compound, case, theory, remark, result
bare Ru(0001), "reaction [C5H5N]* + Ru(PhEt)(Et-chd) → [C5H5N]Ru(PhEt)* + Et-chd (Ru(PhEt)(Et-chd) = (1-ethyl-1,4-cyclohexadiene)(ethylbenzene)ruthenium) at a full inhibitor layer of pyridine (bound by pyridine → pyridine*; 2.5 per nm²), less one molecule per cell,, 1.57 nm² cell", r²SCAN+rVV10, not checked against measurements, E(separated products) − E(separated reactants) -1.38 eV
AlN(0001) with 3/4 ML of F (1 ML = one per top-layer Al atom), "C atom (in C2H6Al; bonded to 3 H and Al, and to Al of the surface) of reacted AlMe2Cl (split into C2H6Al (on Al and F) and Cl (on Al)), adsorbed at an areal density of 1.00/nm²", r²SCAN+rVV10, the slab has an unscreened polarization field; other products may be lower, "distance from C to its nearest bonded H neighbour 1.10 Å; distance from C to its farthest bonded H neighbor 1.11 Å; length of the C–Al bond 2.02 Å; C–Al(surf) bond length 2.10 Å; height along the surface normal, measured from the adsorbate-free slab's topmost heavy atom 0.4 Å"